* Ba3SbBO3 in P63/mmc, electrons: r²SCAN + SOC highest power factor over relaxation time (600 K) 42 ×10¹⁰ W/(m K² s), highest power factor over relaxation time (900 K) 52 ×10¹⁰ W/(m K² s)
* HgIr(PO4)2 in C2/m, 193Ir Mössbauer spectrum: r2SCAN quadrupole splitting (Ir) -2.92 mm/s, field gradient Vzz (Ir) -18.9 ×10²¹ V/m², field gradient's asymmetry (Ir) 0.15